Calculated properties

amorphous GaZnO_x (Ga/Zn = 1/2), mean spectrum of 8 random O atoms, undefected host, quenched structure no. 5, broadening width 1 eV, energies corrected to reproduce the experimental peak in ZnO by LAK with a full core hole on r²SCAN geometries (remark: such values missed their lab check; a learned potential made the glass) => onset energy of the oxygen K-edge NEXAFS spectrum at the 0.25 Mb level 532.26 eV, intensity-weighted mean energy of the O K-edge absorption (528–548 eV) 538.59 eV, X-ray energy at which the O K-edge absorption has its only peak 534.4 eV
non-crystalline In–Ga–Zn oxide with [In]:[Ga]:[Zn] = 3:2:1, O atom (neighbours Ga at 1.87 Å (which has 4 O), Zn at 1.91 Å (3 O), In at 2.18 Å (5 O), In at 2.48 Å (6 O); 2.47 Å from the defect) at an O vacancy (charge +2; the missing O was bonded to 2 In, 1 Ga and 1 Zn; nearest metals In at 2.3 Å, In at 2.3 Å, Ga at 2.3 Å, Zn at 2.4 Å and Ga at 3.6 Å), smeared by 1 eV, energy axis anchored to the peak position measured for ZnO by r²SCAN with half a core hole (remark: such values missed their lab check; a learned potential made the glass; includes a lasting rearrangement of the glass) => onset energy of the oxygen K-edge NEXAFS spectrum at the 0.25 Mb level 532.50 eV, intensity-weighted mean energy of the O K-edge absorption (528–548 eV) 538.63 eV, E_peak (O K-edge XAS, peak 1 of 2) 535.0 eV, photon energy of O K-edge absorption peak 2 of 2 538.3 eV
amorphous Ga-Zn oxide (Ga:Zn = 5:1), O atom (of a hydroxyl; neighbours Ga at 1.89 Å (which has 4 O), Ga at 1.89 Å (4 O); H at 0.973 Å; 0.97 Å from the defect) at interstitial H (charge +1; as a hydroxyl; nearest metals Ga at 2.4 Å, Ga at 2.4 Å, Ga at 2.8 Å, Ga at 3.0 Å and Ga at 3.1 Å), 1 eV broadening, energy scale calibrated to ZnO's measured peak by r²SCAN with half a core hole (remark: such values missed their lab check; a learned potential made the glass) => onset energy of the oxygen K-edge NEXAFS spectrum at the 0.25 Mb level 535.28 eV, intensity-weighted mean energy of the O K-edge absorption (528–548 eV) 540.51 eV, X-ray energy at which the O K-edge absorption has its only peak 539.3 eV
amorphous InZnO_x (In/Zn = 5/1), O atom (neighbours Zn at 2.05 Å (which has 5 O), In at 2.12 Å (6 O), In at 2.20 Å (6 O), In at 2.28 Å (6 O)), undefected host, quenched structure no. 1, broadening width 1 eV, energies corrected to reproduce the experimental peak in ZnO by LAK with a full core hole on r²SCAN geometries (remark: such values missed their lab check; a learned potential made the glass) => onset energy of the oxygen K-edge NEXAFS spectrum at the 0.25 Mb level 531.50 eV, intensity-weighted mean energy of the O K-edge absorption (528–548 eV) 538.08 eV, E_peak (O K-edge XAS, peak 1 of 3) 533.0 eV, photon energy of O K-edge absorption peak 2 of 3 534.4 eV, O K-edge absorption peak energy (3rd of 3 peaks) 537.5 eV
amorphous In-Ga oxide (In:Ga = 2:1), mean spectrum of 8 random O atoms, defect-free, quenched sample 5, 1 eV broadening, energy scale calibrated to ZnO's measured peak by r²SCAN with half a core hole (remark: such values missed their lab check; a learned potential made the glass) => onset energy of the oxygen K-edge NEXAFS spectrum at the 0.25 Mb level 531.85 eV, intensity-weighted mean energy of the O K-edge absorption (528–548 eV) 538.77 eV, E_peak (O K-edge XAS, peak 1 of 2) 534.3 eV, photon energy of O K-edge absorption peak 2 of 2 539.8 eV
non-crystalline In–Ga–Zn oxide with [In]:[Ga]:[Zn] = 1:1:2, O atom (neighbours Zn at 1.89 Å (which has 4 O), Zn at 1.96 Å (4 O), In at 2.14 Å (5 O); 2.31 Å from the defect) at an O vacancy (charge +2; the missing O was bonded to 2 In and 2 Zn; nearest metals Zn at 2.3 Å, In at 2.3 Å, In at 2.3 Å, Zn at 2.8 Å and Zn at 3.2 Å), smeared by 1 eV, energy axis anchored to the peak position measured for ZnO by r²SCAN with half a core hole (remark: such values missed their lab check; a learned potential made the glass) => onset energy of the oxygen K-edge NEXAFS spectrum at the 0.25 Mb level 530.92 eV, intensity-weighted mean energy of the O K-edge absorption (528–548 eV) 538.65 eV, E_peak (O K-edge XAS, peak 1 of 6) 533.1 eV, photon energy of O K-edge absorption peak 2 of 6 535.0 eV, O K-edge absorption peak energy (3rd of 6 peaks) 537.0 eV, 4th peak energy in O K-XANES (of 6 peaks) 539.8 eV
amorphous In-Ga-Zn oxide (In:Ga:Zn = 1:2:1), O atom (neighbours Ga at 1.84 Å (which has 5 O), Ga at 1.87 Å (4 O), Zn at 2.33 Å (6 O)), defect-free, quenched sample 7, 1 eV broadening, energy scale calibrated to ZnO's measured peak by r²SCAN with half a core hole (remark: such values missed their lab check; a learned potential made the glass) => onset energy of the oxygen K-edge NEXAFS spectrum at the 0.25 Mb level 531.95 eV, intensity-weighted mean energy of the O K-edge absorption (528–548 eV) 538.71 eV, E_peak (O K-edge XAS, peak 1 of 2) 534.3 eV, photon energy of O K-edge absorption peak 2 of 2 537.8 eV
amorphous In-Ga oxide (In:Ga = 1:5), O atom (neighbours Ga at 1.86 Å (which has 4 O), Ga at 1.87 Å (4 O), Ga at 2.13 Å (5 O)), defect-free, quenched sample 3, 1 eV broadening, energy scale calibrated to ZnO's measured peak by r²SCAN with half a core hole (remark: such values missed their lab check; a learned potential made the glass) => onset energy of the oxygen K-edge NEXAFS spectrum at the 0.25 Mb level 532.46 eV, intensity-weighted mean energy of the O K-edge absorption (528–548 eV) 539.17 eV, E_peak (O K-edge XAS, peak 1 of 4) 535.0 eV, photon energy of O K-edge absorption peak 2 of 4 536.8 eV, O K-edge absorption peak energy (3rd of 4 peaks) 538.5 eV, 4th peak energy in O K-XANES (of 4 peaks) 540.0 eV
amorphous GaZnO_x (Ga/Zn = 1/5), O atom (neighbours Zn at 1.94 Å (which has 4 O), Zn at 1.96 Å (4 O), Zn at 1.97 Å (4 O), Zn at 1.99 Å (4 O)), undefected host, quenched structure no. 7, broadening width 1 eV, energies corrected to reproduce the experimental peak in ZnO by LAK with a full core hole on r²SCAN geometries (remark: such values missed their lab check; a learned potential made the glass) => onset energy of the oxygen K-edge NEXAFS spectrum at the 0.25 Mb level 532.32 eV, intensity-weighted mean energy of the O K-edge absorption (528–548 eV) 538.55 eV, E_peak (O K-edge XAS, peak 1 of 2) 534.9 eV, photon energy of O K-edge absorption peak 2 of 2 543.0 eV
amorphous InZnO_x (In/Zn = 1/2), O atom (of a hydroxyl; neighbours In at 2.12 Å (which has 6 O), In at 2.14 Å (6 O); H at 0.978 Å; 0.98 Å from the defect) at interstitial H (charge +1; as a hydroxyl; nearest metals Zn at 2.3 Å, In at 2.5 Å, In at 2.6 Å, In at 2.8 Å and In at 2.9 Å), smeared by 1 eV, energy axis anchored to the peak position measured for ZnO by r²SCAN with a full core hole (remark: such values missed their lab check; a learned potential made the glass) => onset energy of the oxygen K-edge NEXAFS spectrum at the 0.25 Mb level 533.08 eV, intensity-weighted mean energy of the O K-edge absorption (528–548 eV) 539.37 eV, E_peak (O K-edge XAS, peak 1 of 4) 534.5 eV, photon energy of O K-edge absorption peak 2 of 4 536.4 eV, O K-edge absorption peak energy (3rd of 4 peaks) 537.7 eV, 4th peak energy in O K-XANES (of 4 peaks) 540.0 eV
amorphous InZnO_x (In/Zn = 1/3), O atom (neighbours Zn at 1.88 Å (which has 3 O), Zn at 1.95 Å (4 O), In at 2.10 Å (5 O)), undefected host, quenched structure no. 6, broadening width 1 eV, energies corrected to reproduce the experimental peak in ZnO by r²SCAN with a full core hole (remark: such values missed their lab check; a learned potential made the glass) => onset energy of the oxygen K-edge NEXAFS spectrum at the 0.25 Mb level 531.36 eV, intensity-weighted mean energy of the O K-edge absorption (528–548 eV) 538.41 eV, E_peak (O K-edge XAS, peak 1 of 4) 533.6 eV, photon energy of O K-edge absorption peak 2 of 4 534.9 eV, O K-edge absorption peak energy (3rd of 4 peaks) 537.1 eV, 4th peak energy in O K-XANES (of 4 peaks) 542.1 eV
amorphous In-Ga-Zn oxide (In:Ga:Zn = 4:1:1), O atom (of a hydroxyl; neighbours Ga at 1.92 Å (which has 5 O), In at 2.08 Å (5 O); H at 0.980 Å; 0.98 Å from the defect) at interstitial H (charge +1; as a hydroxyl; nearest metals Zn at 2.3 Å, Ga at 2.5 Å, In at 2.6 Å, In at 3.4 Å and In at 3.4 Å), 1 eV broadening, energy scale calibrated to ZnO's measured peak by LAK with a full core hole on r²SCAN geometries (remark: such values missed their lab check; a learned potential made the glass; includes a lasting rearrangement of the glass) => onset energy of the oxygen K-edge NEXAFS spectrum at the 0.25 Mb level 533.42 eV, intensity-weighted mean energy of the O K-edge absorption (528–548 eV) 539.49 eV, E_peak (O K-edge XAS, peak 1 of 2) 536.9 eV, photon energy of O K-edge absorption peak 2 of 2 538.8 eV
a-InGaZnO₄ at a low density of 4.75 g/cm³, O atom (neighbours Ga at 1.81 Å (which has 4 O), Zn at 1.89 Å (4 O), Zn at 1.93 Å (4 O)), undefected host, quenched structure no. 8, broadening width 1 eV, energies corrected to reproduce the experimental peak in ZnO by r²SCAN with half a core hole (remark: such values missed their lab check; a learned potential made the glass) => onset energy of the oxygen K-edge NEXAFS spectrum at the 0.25 Mb level 532.20 eV, intensity-weighted mean energy of the O K-edge absorption (528–548 eV) 539.09 eV, E_peak (O K-edge XAS, peak 1 of 2) 535.8 eV, photon energy of O K-edge absorption peak 2 of 2 538.2 eV
amorphous InGaO_x (In/Ga = 1/2), O atom (neighbours Ga at 1.85 Å (which has 4 O), Ga at 1.89 Å (4 O), Ga at 1.96 Å (5 O)), undefected host, quenched structure no. 2, broadening width 1 eV, energies corrected to reproduce the experimental peak in ZnO by LAK with a full core hole on r²SCAN geometries (remark: such values missed their lab check; a learned potential made the glass) => onset energy of the oxygen K-edge NEXAFS spectrum at the 0.25 Mb level 532.67 eV, intensity-weighted mean energy of the O K-edge absorption (528–548 eV) 538.86 eV, E_peak (O K-edge XAS, peak 1 of 3) 534.3 eV, photon energy of O K-edge absorption peak 2 of 3 537.0 eV, O K-edge absorption peak energy (3rd of 3 peaks) 540.8 eV
amorphous In-Zn oxide (In:Zn = 1:5), O atom (neighbours Zn at 1.94 Å (which has 4 O), Zn at 1.95 Å (4 O), In at 2.11 Å (5 O); 3.9 Å from the defect) at an O vacancy (charge 0; the missing O was bonded to 1 In and 3 Zn; nearest metals Zn at 1.6 Å, Zn at 2.1 Å, Zn at 2.3 Å, In at 2.6 Å and Zn at 3.3 Å), 1 eV broadening, energy scale calibrated to ZnO's measured peak by r²SCAN with half a core hole (remark: such values missed their lab check; a learned potential made the glass) => onset energy of the oxygen K-edge NEXAFS spectrum at the 0.25 Mb level 530.78 eV, intensity-weighted mean energy of the O K-edge absorption (528–548 eV) 538.55 eV, E_peak (O K-edge XAS, peak 1 of 3) 534.4 eV, photon energy of O K-edge absorption peak 2 of 3 538.0 eV, O K-edge absorption peak energy (3rd of 3 peaks) 543.0 eV
Ga₂O₃ in the amorphous phase, O atom (neighbours Ga at 1.84 Å (which has 4 O), Ga at 1.87 Å (5 O), Ga at 2.06 Å (5 O)), undefected host, quenched structure no. 7, broadening width 1 eV, energies corrected to reproduce the experimental peak in ZnO by r²SCAN with a full core hole (remark: such values missed their lab check; a learned potential made the glass) => onset energy of the oxygen K-edge NEXAFS spectrum at the 0.25 Mb level 532.57 eV, intensity-weighted mean energy of the O K-edge absorption (528–548 eV) 538.82 eV, E_peak (O K-edge XAS, peak 1 of 3) 534.2 eV, photon energy of O K-edge absorption peak 2 of 3 537.8 eV, O K-edge absorption peak energy (3rd of 3 peaks) 539.1 eV
non-crystalline In–Ga–Zn oxide with [In]:[Ga]:[Zn] = 10:1:1, O atom (neighbours In at 2.07 Å (which has 6 O), In at 2.08 Å (6 O), In at 2.09 Å (6 O)), undefected host, quenched structure no. 6, broadening width 1 eV, energies corrected to reproduce the experimental peak in ZnO by LAK with a full core hole on r²SCAN geometries (remark: such values missed their lab check; a learned potential made the glass) => onset energy of the oxygen K-edge NEXAFS spectrum at the 0.25 Mb level 531.68 eV, intensity-weighted mean energy of the O K-edge absorption (528–548 eV) 538.09 eV, E_peak (O K-edge XAS, peak 1 of 2) 533.8 eV, photon energy of O K-edge absorption peak 2 of 2 538.1 eV
amorphous In-Ga-Zn oxide (In:Ga:Zn = 4:2:3), O atom (neighbours Ga at 1.87 Å (which has 5 O), Zn at 1.97 Å (4 O), In at 2.11 Å (6 O); 3.07 Å from the defect) at an O vacancy (charge 0; the missing O was bonded to 1 In, 1 Ga and 1 Zn; nearest metals In at 1.4 Å, Zn at 1.9 Å, Zn at 2.7 Å, Ga at 3.1 Å and In at 3.4 Å), 1 eV broadening, energy scale calibrated to ZnO's measured peak by LAK with a full core hole on r²SCAN geometries (remark: such values missed their lab check; a learned potential made the glass) => onset energy of the oxygen K-edge NEXAFS spectrum at the 0.25 Mb level 531.60 eV, intensity-weighted mean energy of the O K-edge absorption (528–548 eV) 538.97 eV, E_peak (O K-edge XAS, peak 1 of 3) 533.5 eV, photon energy of O K-edge absorption peak 2 of 3 541.1 eV, O K-edge absorption peak energy (3rd of 3 peaks) 543.0 eV
In₂O₃ in the amorphous phase, O atom (neighbours In at 2.06 Å (which has 5 O), In at 2.12 Å (6 O), In at 2.35 Å (6 O)), undefected host, quenched structure no. 5, broadening width 1 eV, energies corrected to reproduce the experimental peak in ZnO by LAK with a full core hole on r²SCAN geometries (remark: such values missed their lab check; a learned potential made the glass) => onset energy of the oxygen K-edge NEXAFS spectrum at the 0.25 Mb level 530.56 eV, intensity-weighted mean energy of the O K-edge absorption (528–548 eV) 538.39 eV, E_peak (O K-edge XAS, peak 1 of 3) 532.2 eV, photon energy of O K-edge absorption peak 2 of 3 535.7 eV, O K-edge absorption peak energy (3rd of 3 peaks) 539.0 eV
amorphous In-Zn oxide (In:Zn = 2:1), O atom (neighbours In at 2.04 Å (which has 4 O), In at 2.10 Å (5 O), In at 2.34 Å (5 O), In at 2.47 Å (6 O); 2.39 Å from the defect) at an O vacancy (charge +2; the missing O was bonded to 3 In and 1 Zn; nearest metals In at 2.3 Å, In at 2.3 Å, In at 2.6 Å, Zn at 2.7 Å and In at 3.3 Å), 1 eV broadening, energy scale calibrated to ZnO's measured peak by r²SCAN with half a core hole (remark: such values missed their lab check; a learned potential made the glass; includes a lasting rearrangement of the glass) => onset energy of the oxygen K-edge NEXAFS spectrum at the 0.25 Mb level 531.30 eV, intensity-weighted mean energy of the O K-edge absorption (528–548 eV) 538.22 eV, E_peak (O K-edge XAS, peak 1 of 2) 533.6 eV, photon energy of O K-edge absorption peak 2 of 2 536.5 eV
non-crystalline In–Ga–Zn oxide with [In]:[Ga]:[Zn] = 2:2:1, random O atom, defect-free by r²SCAN with a full core hole (remark: such values missed their lab check; a learned potential made the glass) => O K-edge XAS onset energy averaged over 64 sites (at a cross section of 0.25 Mb, broadened by 1 eV, aligned to the experimental ZnO peak) 531.99 eV, photon energy at which the O K-edge absorption cross-section rises to 0.25 Mb (lowest of 64 sites, 1 eV broadening, calibrated on the experimental ZnO peak) 530.84 eV, highest O K-edge XAS onset energy among 64 sites (at a cross section of 0.25 Mb, broadened by 1 eV, aligned to the experimental ZnO peak) 533.35 eV, variability (1 SD) of the O K-edge absorption threshold across 64 sites 0.45 eV, O K-edge absorption onset averaged over the 11 sites bonded to 2 In and 1 Ga (0.25 Mb threshold, 1 eV broadening, calibrated to the measured ZnO peak) 531.72 eV, O K-edge XAS onset energy averaged over the 5 sites coordinated by 2 In, 1 Ga and 1 Zn (at a cross section of 0.25 Mb, broadened by 1 eV, aligned to the experimental ZnO peak) 532.24 eV
amorphous In-Ga-Zn oxide (In:Ga:Zn = 3:1:1), O atom (neighbours In at 2.09 Å (which has 6 O), In at 2.10 Å (5 O), In at 2.29 Å (6 O), In at 2.29 Å (5 O)), defect-free, quenched sample 8, 1 eV broadening, energy scale calibrated to ZnO's measured peak by r²SCAN with half a core hole (remark: such values missed their lab check; a learned potential made the glass) => onset energy of the oxygen K-edge NEXAFS spectrum at the 0.25 Mb level 531.34 eV, intensity-weighted mean energy of the O K-edge absorption (528–548 eV) 538.36 eV, E_peak (O K-edge XAS, peak 1 of 3) 533.4 eV, photon energy of O K-edge absorption peak 2 of 3 536.0 eV, O K-edge absorption peak energy (3rd of 3 peaks) 538.7 eV
amorphous GaZnO_x (Ga/Zn = 1/1), O atom (neighbours Ga at 1.81 Å (which has 4 O), Zn at 1.91 Å (4 O), Zn at 1.96 Å (4 O); 2.28 Å from the defect) at an O vacancy (charge +2; the missing O was bonded to 2 Ga and 1 Zn; nearest metals Ga at 2.0 Å, Ga at 2.1 Å, Zn at 2.1 Å, Ga at 2.2 Å and Ga at 3.2 Å), smeared by 1 eV, energy axis anchored to the peak position measured for ZnO by LAK with a full core hole on r²SCAN geometries (remark: such values missed their lab check; a learned potential made the glass; includes a lasting rearrangement of the glass) => onset energy of the oxygen K-edge NEXAFS spectrum at the 0.25 Mb level 531.87 eV, intensity-weighted mean energy of the O K-edge absorption (528–548 eV) 538.57 eV, E_peak (O K-edge XAS, peak 1 of 2) 535.7 eV, photon energy of O K-edge absorption peak 2 of 2 542.7 eV
non-crystalline In–Ga–Zn oxide with [In]:[Ga]:[Zn] = 1:3:6, O atom (neighbours Ga at 1.81 Å (which has 4 O), Zn at 1.92 Å (4 O), Zn at 1.97 Å (4 O)), undefected host, quenched structure no. 8, broadening width 1 eV, energies corrected to reproduce the experimental peak in ZnO by LAK with a full core hole on r²SCAN geometries (remark: such values missed their lab check; a learned potential made the glass) => onset energy of the oxygen K-edge NEXAFS spectrum at the 0.25 Mb level 532.33 eV, intensity-weighted mean energy of the O K-edge absorption (528–548 eV) 538.61 eV, E_peak (O K-edge XAS, peak 1 of 4) 534.5 eV, photon energy of O K-edge absorption peak 2 of 4 536.2 eV, O K-edge absorption peak energy (3rd of 4 peaks) 541.3 eV, 4th peak energy in O K-XANES (of 4 peaks) 546.6 eV
non-crystalline In–Ga–Zn oxide with [In]:[Ga]:[Zn] = 2:1:1, O atom (neighbours Ga at 1.88 Å (which has 4 O), Zn at 1.96 Å (4 O), In at 2.09 Å (4 O)), undefected host, quenched structure no. 5, broadening width 1 eV, energies corrected to reproduce the experimental peak in ZnO by r²SCAN with half a core hole (remark: such values missed their lab check; a learned potential made the glass) => onset energy of the oxygen K-edge NEXAFS spectrum at the 0.25 Mb level 531.60 eV, intensity-weighted mean energy of the O K-edge absorption (528–548 eV) 538.63 eV, E_peak (O K-edge XAS, peak 1 of 3) 533.1 eV, photon energy of O K-edge absorption peak 2 of 3 536.4 eV, O K-edge absorption peak energy (3rd of 3 peaks) 538.7 eV
amorphous In-Ga-Zn oxide (In:Ga:Zn = 2:3:1), O atom (of a hydroxyl; neighbours Ga at 1.96 Å (which has 5 O), Ga at 2.09 Å (5 O), In at 2.19 Å (6 O); H at 0.989 Å; 0.99 Å from the defect) at interstitial H (charge +1; as a hydroxyl; nearest metals Ga at 2.6 Å, Ga at 2.6 Å, In at 2.7 Å, Zn at 2.8 Å and Ga at 2.8 Å), 1 eV broadening, energy scale calibrated to ZnO's measured peak by r²SCAN with a full core hole (remark: such values missed their lab check; a learned potential made the glass; includes a lasting rearrangement of the glass) => onset energy of the oxygen K-edge NEXAFS spectrum at the 0.25 Mb level 533.98 eV, intensity-weighted mean energy of the O K-edge absorption (528–548 eV) 540.13 eV, E_peak (O K-edge XAS, peak 1 of 3) 535.5 eV, photon energy of O K-edge absorption peak 2 of 3 537.8 eV, O K-edge absorption peak energy (3rd of 3 peaks) 541.4 eV
amorphous In-Ga-Zn oxide (In:Ga:Zn = 5:1:6), O atom (neighbours Ga at 1.82 Å (which has 4 O), Zn at 1.97 Å (4 O), Zn at 2.02 Å (5 O), Zn at 2.03 Å (5 O)), defect-free, quenched sample 7, rearranged to a lower form, 1 eV broadening, energy scale calibrated to ZnO's measured peak by r²SCAN with a full core hole (remark: such values missed their lab check; a learned potential made the glass) => onset energy of the oxygen K-edge NEXAFS spectrum at the 0.25 Mb level 532.82 eV, intensity-weighted mean energy of the O K-edge absorption (528–548 eV) 538.51 eV, X-ray energy at which the O K-edge absorption has its only peak 536.2 eV
amorphous InGaO_x (In/Ga = 1/1), O atom (neighbours Ga at 1.90 Å (which has 3 O), In at 2.10 Å (6 O), In at 2.17 Å (6 O); 2.13 Å from the defect) at an O vacancy (charge 0; the missing O was bonded to 1 In and 2 Ga; nearest metals Ga at 1.5 Å, Ga at 1.7 Å, In at 2.3 Å, In at 3.5 Å and In at 3.6 Å), smeared by 1 eV, energy axis anchored to the peak position measured for ZnO by r²SCAN with a full core hole (remark: such values missed their lab check; a learned potential made the glass) => onset energy of the oxygen K-edge NEXAFS spectrum at the 0.25 Mb level 531.09 eV, intensity-weighted mean energy of the O K-edge absorption (528–548 eV) 538.44 eV, E_peak (O K-edge XAS, peak 1 of 4) 533.1 eV, photon energy of O K-edge absorption peak 2 of 4 537.5 eV, O K-edge absorption peak energy (3rd of 4 peaks) 539.7 eV, 4th peak energy in O K-XANES (of 4 peaks) 545.5 eV
amorphous InGaO_x (In/Ga = 3/1), O atom (neighbours Ga at 1.93 Å (which has 4 O), In at 2.20 Å (5 O), In at 2.37 Å (5 O), In at 2.42 Å (6 O); 3.18 Å from the defect) at an O vacancy (charge 0; the missing O was bonded to 2 In and 2 Ga; nearest metals Ga at 1.7 Å, In at 2.3 Å, Ga at 2.4 Å, In at 2.5 Å and Ga at 3.5 Å), smeared by 1 eV, energy axis anchored to the peak position measured for ZnO by LAK with a full core hole on r²SCAN geometries (remark: such values missed their lab check; a learned potential made the glass; the structure isn't a minimum in HSE06; it may ionize in a larger cell) => onset energy of the oxygen K-edge NEXAFS spectrum at the 0.25 Mb level 531.80 eV, intensity-weighted mean energy of the O K-edge absorption (528–548 eV) 537.91 eV, E_peak (O K-edge XAS, peak 1 of 2) 533.2 eV, photon energy of O K-edge absorption peak 2 of 2 539.1 eV
amorphous GaZnO_x (Ga/Zn = 2/1), O atom (neighbours Ga at 1.88 Å (which has 4 O), Ga at 1.90 Å (4 O), Ga at 1.92 Å (5 O)), undefected host, quenched structure no. 6, broadening width 1 eV, energies corrected to reproduce the experimental peak in ZnO by LAK with a full core hole on r²SCAN geometries (remark: such values missed their lab check; a learned potential made the glass) => onset energy of the oxygen K-edge NEXAFS spectrum at the 0.25 Mb level 532.91 eV, intensity-weighted mean energy of the O K-edge absorption (528–548 eV) 538.66 eV, E_peak (O K-edge XAS, peak 1 of 2) 534.9 eV, photon energy of O K-edge absorption peak 2 of 2 539.1 eV
non-crystalline In–Ga–Zn oxide with [In]:[Ga]:[Zn] = 2:1:2, O atom (neighbours Zn at 1.97 Å (which has 4 O), In at 2.04 Å (6 O), In at 2.09 Å (5 O)), undefected host, quenched structure no. 6, broadening width 1 eV, energies corrected to reproduce the experimental peak in ZnO by r²SCAN with a full core hole (remark: such values missed their lab check; a learned potential made the glass) => onset energy of the oxygen K-edge NEXAFS spectrum at the 0.25 Mb level 531.72 eV, intensity-weighted mean energy of the O K-edge absorption (528–548 eV) 538.24 eV, E_peak (O K-edge XAS, peak 1 of 4) 533.3 eV, photon energy of O K-edge absorption peak 2 of 4 535.2 eV, O K-edge absorption peak energy (3rd of 4 peaks) 538.9 eV, 4th peak energy in O K-XANES (of 4 peaks) 543.1 eV
non-crystalline In–Ga–Zn oxide with [In]:[Ga]:[Zn] = 1:4:1, O atom (neighbours Ga at 1.90 Å (which has 4 O), Ga at 1.99 Å (5 O), In at 2.14 Å (6 O), In at 2.60 Å (5 O); 2.51 Å from the defect) at an O vacancy (charge 0; the missing O was bonded to 1 In and 2 Ga; nearest metals Ga at 1.3 Å, In at 1.9 Å, Ga at 2.0 Å, Zn at 3.3 Å and Ga at 3.4 Å), smeared by 1 eV, energy axis anchored to the peak position measured for ZnO by r²SCAN with a full core hole (remark: such values missed their lab check; a learned potential made the glass) => onset energy of the oxygen K-edge NEXAFS spectrum at the 0.25 Mb level 531.64 eV, intensity-weighted mean energy of the O K-edge absorption (528–548 eV) 538.69 eV, E_peak (O K-edge XAS, peak 1 of 3) 533.7 eV, photon energy of O K-edge absorption peak 2 of 3 539.7 eV, O K-edge absorption peak energy (3rd of 3 peaks) 542.3 eV